With DFT-HSE06, we obtain for Zn$_3$Sr$_2$As$_2$O$_2$ (#139) a computed band gap of 1.50 eV.
Calculations on IrAl$_8$Cd$_{15}$Ag$_8$O$_{32}$ (#82) with DFT-r2SCAN yield a formation energy of -1.56 eV/atom.
With r²SCAN+rVV10, we obtain for the (100) surface of Ag2SnSeS2 (Cmc21) an ionization potential of 5.63 eV.
With r²SCAN+U, we obtain for K2Ni3F8 (R-3m) (remark: the magnetic order is undecided) a largest atomic moment of 1.75 μB, a magnetisation of 0.36 T and a lead of parallel spins over the best other order of 0.0 meV per magnetic atom.
With r²SCAN+D4, we obtain for tetradymite (Bi$_{14}$Te$_{13}$S$_8$) a density of 7.15 g/cm³ and an energy above competing phases of 17 meV/atom.
With DFT-HSE06, we obtain for Sr$_6$P$_3$N (#148) a volume of 31.6 Å³/atom.
With DFT-HSE06, we obtain for BiCaO$_2$Cl (#11) a computed least direct gap of 4.94 eV.
With DFT-r2SCAN, we obtain for AuSeO$_3$ (#2) an electronic permittivity by r2SCAN of 4.83.
With r²SCAN+rVV10, we obtain for Bi$_2$La$_2$Ca(201) surface (#127) a work function of 3.22 eV.
With DFT-r2SCAN, we obtain for Sn$_2$TiO$_6$ (#136) an electronic permittivity by r2SCAN of 4.89.
With DFT-r2SCAN, we obtain for Al$_5$Mn$_3$ (#139) a bulk modulus of 98 GPa.
With DFT-r2SCAN, we obtain for Sn$_{15}$SiS$_{32}$(11$\bar{2}$0) surface (#166) a surface energy of 0.42 J/m2.
Calculations on Cr$_{11}$TaSi$_{24}$ (#22) with r²SCANh yield a largest atomic moment of 0.36 μB and a magnetisation of 0.03 T.
With r²SCAN+rVV10, we obtain for InBi$_2$S$_4$(0001) surface (#166) a surface energy of 0.15 J/m2.
Calculations on TlZr$_4$C$_3$ (#194) with DFT-PBEsol yield a magnetic moment of 0.00 μB/atom.
With DFT-r2SCAN, we obtain for ZnMn$_3$La$_2$Ge$_4$(103) surface (#115) a surface energy of 0.95 J/m2.
Calculations on Al$_6$Co$_5$ (#71) with DFT-r2SCAN yield an elongation of the equilibrium shape of 1.1, a flatness of the equilibrium shape of 1.06, a mean surface energy of the equilibrium shape of 2.265 J/m² and a formation energy of a 5 nm particle of -0.244 eV per atom.
Calculations on ScTeBr (#59) with DFT-HSE06 yield a computed least direct gap of 1.32 eV and a computed band gap with spin-orbit coupling of 1.10 eV.
With DFT-r2SCAN, we obtain for La2ZnO4 (Cmce) a formation energy of -3.04 eV/atom.
Calculations on ε-FeSi(201) surface (#198) with DFT-r2SCAN yield a surface energy of 2.13 J/m2.
Calculations on InAsSe (C2/m) with DFT-HSE06 yield a computed band gap of 0.76 eV.
Calculations on BiSn$_3$Pr$_2$(131) surface (#65) with DFT-r2SCAN yield a surface energy of 0.76 J/m2.
With DFT-r2SCAN, we obtain for ZrTe4 (P21/m) a volume of 35.8 Å³/atom.
Calculations on a neutral O vacancy in tetragonal La2CoO4 (I4/mmm) (O-rich) with DFT-r2SCAN yield a formation energy of 4.68 eV.